Simulation summary

rhombohedral InGaO3 in No. 148, (0001)-oriented surface, 18.8 Å film / HSE06@PBE / computed VBM–CBM gap 3.27 eV; vs observed: bulk InGaO3 (β-Ga2O3 type, C2/m): band gap = 3.3 eV (approximate)